DFT results

ordered W₀.₂₅Mo₀.₇₅B (Imm2); DFT-r2SCAN; B0: 334 GPa
TlMgAsO4·6H2O (Pmn21); r²SCAN+rVV10 shifted to the HSE06 gap; na(589 nm): 1.64; index of refraction for b-polarized light (589 nm): 1.65; nc(589 nm): 1.65
Cl₆I₂K₃U (C2/m); r²SCAN+U; μ_U: 1.17 μ_B
CuKO₈Re₂ (P-3); DFT-r2SCAN; E_above_hull: 37 meV/atom; atomisation energy per atom: 5.25 eV/atom; volumetric mass density: 5.15 g/cc; heat of formation with spin-orbit effects included: -1.696 eV/atom